Computed values

Ca2Ir3O8 (C2/m) by r²SCAN => Bader volume averaged over Ca sites 12.6 Å^3, Bader volume averaged over Ir sites 13.1 Å^3, Bader volume averaged over O sites 13.0 Å^3
La6SiP2Te3 (C2/m, No. 12) by r2SCAN+rVV10 => Bader volume averaged over La sites 23.7 Å^3, Bader volume averaged over Si sites 36.3 Å^3, Bader volume averaged over P sites 33.8 Å^3, Bader volume averaged over Te sites 42.3 Å^3
La5Si2As (I4/mcm, No. 140) by r²SCAN => Bader volume averaged over La sites 26.9 Å^3, Bader volume averaged over Si sites 28.7 Å^3, Bader volume averaged over As sites 34.2 Å^3
TlAg2RhF6 (R-3, No. 148) by r²SCAN => Bader volume averaged over Tl sites 26.3 Å^3, Bader volume averaged over Ag sites 20.4 Å^3, Bader volume averaged over Rh sites 11.7 Å^3, Bader volume averaged over F sites 12.9 Å^3